Computed values

We ran DFT-PBEsol on tetragonal Ga2InCo2Mn (I4/mmm, tetragonal) and found that its net magnetic moment μ is 0.4 Bohr magnetons per atom.